When a dilute Ga impurity in Al (aluminum) (space group #225) is calculated with r2SCAN (remark: it replaces Al), the impurity solution energy relative to its pure element is 0.21 eV, the ΔH_sol at saturation is 0.21 eV, the ΔV is 0.8 Å³ per solute atom and the strongest impurity–vacancy binding energy (vacancy on a neighbouring site) is 0.11 eV.
We ran r2SCAN+rVV10 on a dilute Ni impurity in bismuth-I (remark: it replaces Bi) and found that its impurity solution energy relative to its pure element is 1.77 eV, its ΔH_sol at saturation is 1.77 eV and its ΔV is -33.6 Å³ per solute atom.